When a Si dangling bond (backed by three O) near the interface of SiO2 on Si(001) under 1.5% biaxial tension (3.6 Å into the amorphous SiO2 from interface 2) is calculated with r²SCAN (remark: one site in one model; shallow levels aren't counted), the stable charge across the gap of Si is 0.00 e.